{"formula": "loss of Br⁻ from CHFBr on gas-phase electron attachment to leave neutral CHF", "xc": "r²SCAN-D4//ωB97X-D3(BJ)", "remark": "not checked against measurements", "minimum energy thermochemically required for the reaction at 0 K [eV]": -0.22}
{"formula": "4H-SiC", "sg": "P63mc", "case": "B on C's site next to F on C's site, 4H polytype, charge +1, spin 1/2, on the quasi-cubic site of C and the quasi-cubic site of C, about C1 symmetry, nucleus: Si with 4 C at 1.87 to 1.90 Å, 3.12 Å from the atom with the most spin", "xc": "DD-PBE0 on HSE06 geometries", "remark": "this charge is never the stable one; the isotropic part lacks core polarization", "Fermi-contact hyperfine coupling a for silicon-29 [MHz]": -93.1, "b(²⁹Si) (A∥ = a + 2b) [MHz]": -1.15}
{"formula": "glassy SiO2 of low density", "case": "one NH3 molecule, bottleneck of one cell, ring = 8 Si + 8 O, d(bottleneck center–nearest atom) = 2.74 Å in the unperturbed host, guest–host d_min = 2.21 Å for H···O", "xc": "rev-vdW-DF2 on r²SCAN+rVV10 geometries", "remark": "not checked against measurements; the glass is a bond-switching model; the top is approximate, as no saddle converged", "percolation barrier for permeation through the glass, measured from the free gas [eV]": -0.06, "bottleneck energy of the easiest diffusion path through the glass, relative to the most stable site [eV]": 0.56}
{"formula": "isolated As⁰–Re⁰ atom pair", "case": "lowest-energy electronic state found", "xc": "scalar-relativistic r²SCAN", "ε_HOMO(R = 0.8 Å) [eV]": -4.57, "ε_HOMO(R = 0.9 Å) [eV]": -4.64, "ε_HOMO(R = 1 Å) [eV]": -4.70, "ε_HOMO(R = 1.1 Å) [eV]": -4.72, "ε_HOMO(R = 1.2 Å) [eV]": -4.62, "ε_HOMO(R = 1.3 Å) [eV]": -4.58}
{"formula": "gas-phase reaction ZrCp(OiPr)3 → ZrCp(OH)(OiPr)2 + propene", "xc": "transition-state theory on PBE0-D3(BJ)", "remark": "not checked against measurements", "log10 of the HPL rate constant k∞ in s⁻¹ at 200 °C": -15.9, "log10 of the HPL rate constant k∞ in s⁻¹ at 300 °C": -10.8, "log10 of the HPL rate constant k∞ in s⁻¹ at 400 °C": -7.2}
{"formula": "bimolecular gas-phase abstraction step CH3 + SiF4 → CH3F + SiF3", "xc": "ωB97X-D3(BJ)", "Si–F interatomic distance for the bond that reacts in the first reactant [angstrom]": 1.57, "Mayer bond index for the Si-F bond that reacts in the first reactant": 1.20, "Hirshfeld atomic charge on silicon in reactant 1 [e]": 0.69}
{"formula": "polar orthorhombic ZrO2 (space group Pca2_1) with 6.25% of the cations replaced by Ga and 3.12% of the anions replaced by F", "case": "stress-free, Zr30Ga2O62F2 SQS supercell, one configuration", "xc": "DFT (PBEsol)", "remark": "not checked against measurements", "Hill-averaged bulk modulus [GPa]": 193, "modulus of rigidity (Hill average) [GPa]": 93}
{"formula": "polar orthorhombic (Pca21) ZrO2 with Dy on 12.5% of the cation sites and compensating vacancies on 3.12% of the O sites", "case": "stress-free, one quasi-random Zr28Dy4O62 cell, single domain, axis 1 the long one and 3 along the polarization as counted from fluorite", "xc": "r2SCAN meta-GGA", "remark": "not checked against measurements; a more distorted form of the stress-free polar phase is lower", "piezoelectric charge coefficient (d33) [pm/V]": -1.3, "piezoelectric charge coefficient (d31) [pm/V]": -0.3, "piezoelectric charge coefficient (d32) [pm/V]": -2.8, "piezoelectric charge coefficient (d15) [pm/V]": -0.3, "piezoelectric charge coefficient (d24) [pm/V]": 11.3, "clamped-film piezoelectric coefficient d33,f along c [pm/V]": -2.39}
{"formula": "amorphous In-Ga-Zn-O (In:Ga:Zn = 1:3:6)", "case": "O atom (bonded to 3 Ga at 1.89 to 1.91 Å), defect-free, melt-quenched sample 4", "xc": "LAK on r²SCAN geometries", "remark": "such values missed their lab check; a learned potential made the glass", "¹⁷O quadrupole coupling constant (C_Q) [MHz]": 5.43}
{"formula": "low-density a-InGaZnO4 model with ρ = 4.75 g·cm⁻³", "case": "O atom (bonded to 1 In, 1 Ga and 1 Zn; 3.61 Å from the defect) at interstitial H (charge -1; as a hydroxyl; nearest metals Ga at 2.4 Å, Zn at 2.5 Å, In at 2.5 Å, Zn at 3.0 Å and In at 3.0 Å)", "xc": "r2SCAN meta-GGA", "remark": "such values missed their lab check; a learned potential made the glass; it may ionize in a larger cell; metals trap two of the electrons, and in HSE06 such forms are almost never as stable as charge +1", "¹⁷O quadrupole coupling constant (C_Q) [MHz]": 4.92, "electric-field-gradient (EFG) asymmetry η": 0.34}
{"formula": "gas-phase reaction In(acac) + H2O → In(OH) + Hacac", "case": "acac: acetylacetonato", "xc": "ωB97M(2)//PBE0-D3(BJ)", "remark": "not checked against measurements", "298 K reaction enthalpy [kJ/mol]": 73.0}
{"formula": "C16 copper dialuminide", "xc": "DFT (PBEsol)", "lattice parameter a [angstrom]": 6.0002, "c lattice constant [angstrom]": 4.817, "lab value": "a = 6.07, c = 4.87 Å (θ (tetragonal), precipitate in Al alloy matrix)"}
{"formula": "TiI2 adsorbed on the N/Ti termination of TiN(100)", "xc": "rev-vdW-DF2", "adsorbate net charge from Bader charge analysis [e]": -0.07, "change in work function due to adsorption of one adsorbate per 1.07 nm² [eV]": 0.82, "wavenumber of the stiffest harmonic adsorbate mode [cm-1]": 332}
{"formula": "hydroxylated monoclinic HfO2(-111), with 2.3 terminal OH and 2.3 bridging OH per nm², then modified (OH replaced by Cl: 3.1 per nm²)", "case": "recoil ejection of Cl from the surface, momentum imparted along the outward normal to Cl lying 0.28 Å below the uppermost atom and held to the surface by 2 Cl-Hf bonds, 1.31 nm² surface cell at 0 K", "xc": "r²SCAN+rVV10 on r²SCAN geometries", "remark": "not checked against measurements", "neutral Cl removal energy at frozen geometry [eV]": 5.84}
{"formula": "clean Ge(001)-2×1", "case": "reaction SiH4(g) → SiH3* + H* (dissociative adsorption; SiH3 goes to the P atom and H to the Ge atom) at the two atoms of one dimer (bare Ge and bare P), 2.56 nm² cell", "xc": "r²SCAN+rVV10", "transition-state interatomic distance of the Si–P bond made in the reaction [angstrom]": 2.60, "transition-state interatomic distance of the H–Ge bond made in the reaction [angstrom]": 1.69, "d(Si–H) at the TS (bond cleaved) [angstrom]": 1.73, "lower bound on the magnitude of the imaginary frequency at the transition state [cm-1]": 198}
{"formula": "amorphous Al2O3 with 7.2 OH per nm²", "case": "reaction O-H* + MoCp2H2 → O-MoH2(C5H5)* + CpH (MoCp2H2 = bis(cyclopentadienyl)dihydridomolybdenum) at a full inhibitor layer of bis(dimethylamino)dimethylsilane (bound by SiMe2(NMe2)2 + H* → SiC4H12N* + C2H7N; 1.8 per nm²), less one molecule per cell,, 1.11 nm² cell, gas at 10 Pa", "xc": "transition-state theory on ωB97M-V//r²SCAN+rVV10", "remark": "not checked against measurements; one patch of a glass that a learned potential made; the slab has a lower form; with estimated vibrations", "lg(r_net / s⁻¹) per site, competing pathways excluded, T = 150 °C": -17.2, "lg(r_net / s⁻¹) per site, competing pathways excluded, T = 250 °C": -13.7, "lg(r_net / s⁻¹) per site, competing pathways excluded, T = 350 °C": -11.7}
{"formula": "reaction tmeda* → CH3N(CH3)CH2CHN(CH3)CH3* + H* on Co(0001)", "case": "tmeda: tetramethylethylenediamine", "xc": "optB88-vdW//rev-vdW-DF2", "remark": "not checked against measurements", "ΔEr (each adsorbed species calculated separately) [eV]": -0.11}
{"formula": "substrate-free Hf0.5Zr0.5O2 film with a thickness of 5 cation layers, cut parallel to the (111) plane of the polar Pca21 crystal", "case": "polarization along c, alternating Hf and Zr planes, 2 O replaced by NH per 45 Å² cell on each surface", "xc": "one-shot HSE06 on r²SCAN+rVV10 orbitals and geometries", "remark": "not checked against measurements; includes the effect of the field from its faces' net charge", "excess energy normalised to surface area, averaged over both sides, taking the crystal and free NH3 and H2O at 0 K as zero [J m⁻²]": 1.942, "E_rel w.r.t. bulk monoclinic P21/c, NH3(g) and H2O(g) at 0 K [meV per cation]": 616.2, "substitution energy relative to the clean slab, per O replaced by NH, with NH3 as reactant and H2O as by-product (negative if exothermic) [eV]": 0.916}
{"formula": "the reaction cod* → cyclo[CCH2CH2CHCHCH2CH2CH]* + H* on Si-terminated IrSi(011) (axes b < a < c)", "case": "cod: 1,5-cyclooctadiene", "xc": "RPBE//rev-vdW-DF2", "remark": "not checked against measurements", "ΔEr (each adsorbed species calculated separately) [eV]": 0.48}
{"formula": "reaction OsOCl(g) → OsO(g) + Cl(g)", "xc": "CCSD(T)//ωB97X-D3(BJ)", "remark": "not checked against measurements; some of this molecule's thresholds have a large triples correction; a ground state's spin is unsure; lacks the spin-orbit correction", "bond cleavage energy at 0 K [eV]": 4.40}
{"formula": "gas-phase reaction HfCp2Cl2 + Si(NH2)3 → HfCp2Cl + SiCl(NH2)3", "case": "second reactant: a molecular model of a K centre, which is a threefold Si with an unpaired electron; surface modeled: silicon nitride", "xc": "PW6B95-D3(BJ)//ωB97X-D3(BJ)", "remark": "not checked against measurements; a far lower saddle may exist; strong spin-orbit coupling is left out", "doublet TS enthalpy relative to isolated reactants (T = 298 K) [kJ/mol]": 3.1}
{"formula": "gaseous MoO2Cl(OEt)", "case": "name: chloro(ethoxo)dioxomolybdenum", "xc": "B2GP-PLYP-D3(BJ)//ωB97X-D3(BJ)", "remark": "not checked against measurements; spin-contaminated", "IP_vert [eV]": 11.54}
{"formula": "the reaction CHCHCHCCCHO* + O* → CHCHCHCCCO* + OH* on Ru(10-11)", "xc": "RPBE//rev-vdW-DF2", "remark": "not checked against measurements", "ΔEr (each adsorbed species calculated separately) [eV]": 0.77}
{"formula": "polar orthorhombic (Pca21) ZrO2 with Sr on 6.25% of the cation sites and compensating vacancies on 3.12% of the O sites", "case": "stress-free, one quasi-random Zr30Sr2O62 cell, uniform polarization reversal with oxygen crossing the cation planes, through Pbcm", "xc": "DFT-LDA", "remark": "not checked against measurements", "switching barrier Eb [meV per formula unit]": 119.7, "end-point energy difference of the switching path (final minus initial) at fixed dopant arrangement [meV per formula unit]": 0.0, "Ps = ΔP/2 along the c axis [μC/cm²]": 62.7}